Computed values

At the PET-OMat-S+D3(BJ) (machine-learned potential) level, GaAl3As4 (space group P-43m, no. 215) ((001)-plane biaxial strain: -1.5%) shows a strain energy per atom of 3.512 meV per atom and a mean in-plane stress (negative in compression) of -1.661 GPa.

According to DFT-HSE06, Cu has an average DOS within approximately ±0.2 eV of the Fermi level of 0.230 states/eV per atom and a Fermi-surface average of vF of 14.39 10⁵ m/s.

At the HISS level, Co3Si (space group Pm-3m, no. 221) ((111)-plane biaxial strain: +1.5%) (remark: without LO-TO splitting) shows a highest-frequency Γ mode without LO–TO splitting of 313 cm-1.

At the DFT-HSE06 level, Cu2MgGeSe4 (space group I-4, no. 82) shows a theoretical smallest direct gap of 1.390 eV and a hole eff. mass (directional harmonic avg.) of 0.397 m_0.

At the rVV10 level, Sn3O4 (space group P21/c, no. 14) (uniaxial strain ε = -1% along [001]) shows a cell volume per atom of 17.2 A^3/atom.

According to DFT-r2SCAN, ScYN2 (space group P4mm, no. 99) has a cell volume per atom of 13.1 A^3/atom.

According to DFT-HSE06, Au2HPS4 (space group P1, no. 1) has a cell volume per atom of 27.9 A^3/atom.

At the PET-OMat-S (machine-learned potential) level, YAlN2 (space group P3m1, no. 156) shows a lowest ω_opt(Γ) (< 0 if imaginary) of 170.1 cm-1.

At the DFT-PBEsol level, CrSn4 (space group Im-3m) shows a cell volume per atom of 24.4 A^3/atom.

According to r2SCAN+rVV10, NaGaGeO4 (space group I-4) has a hole eff. mass (directional harmonic avg.) of 2.546 m_0.

At the DFT-HSE06 level, SrSiN2 (space group I-42d, no. 122) (with the lattice vectors of SrGeN2) (remark: without LO-TO splitting) shows a highest-frequency Γ mode without LO–TO splitting of 876 cm-1.

At the DFT-r2SCAN level, YGaCO (space group P63mc, no. 186) shows a static relative permittivity of 18.7.

According to DFT-HSE06, C14 ZrAl2 (space group P63/mmc) has an average DOS within approximately ±0.4 eV of the Fermi level of 0.269 states/eV per atom.

According to HSEsol, AgPCO (space group P21/m, no. 11) has a theoretical smallest direct gap of 2.508 eV.

According to r2SCAN+rVV10, CaMgIn2I6 (space group Pm) has a lowest ω_opt(Γ) (< 0 if imaginary) of 30.54 cm-1.

At the HISS level, ZrVB4 (space group Immm, no. 71) (with the lattice vectors of TaVB4) shows an average DOS within approximately ±0.2 eV of the Fermi level of 0.246 states/eV per atom.